WRe (P4/nmm), (212) surface
functional: PBEsol
surface energy: 3.5 J/m²

zinc-blende boron monophosphide (331) (No. 216)
functional: r²SCAN
remark: may be polar
surface energy: 2.4 J/m²